{"formula": "K3Ag2Cl5", "sg": "Imm2", "xc": "r²SCAN+rVV10", "lowest optical phonon frequency ω_opt(Γ) [1/cm]": 28, "highest optical phonon frequency for q → 0 including the nonanalytic term [1/cm]": 223, "mean polar phonon frequency [1/cm]": 65}
{"formula": "TlNa2Sb", "sg": "Fm-3m", "xc": "HSE06 hybrid DFT", "calculated energy gap [eV]": 0.78}
{"formula": "In5CoTh", "sg": "P4/mmm", "xc": "DFT (PBEsol)", "phonon-limited electrical resistivity at room temperature in the lowest-resistivity direction [micro-ohm cm]": 14.37, "electrical resistivity anisotropy ratio (max/min)": 2.11, "ρph(77 K) from Ziman's resistivity formula [micro-ohm cm]": 3.37, "phonon-limited TCR at room temperature [% per K]": 0.35, "Drude scattering time τ at room temperature [fs]": 13.6, "plasma frequency (PBEsol) [eV]": 4.55}
{"formula": "PbI2", "sg": "Pnma", "experiment": "PbI2 (P-3m1): refractive index 2.7", "xc": "r²SCAN, of the electrons alone", "optical anisotropy Δn": 0.148, "RI": 2.589}